Simulation summary

According to DFT (r2SCAN), HfGe (P6_3/mmc) has a volume of 20.3 Å³/atom. At the DFT (r2SCAN) level, W5Ge3 (P4/mmm) shows a volume of 16.5 Å³/atom.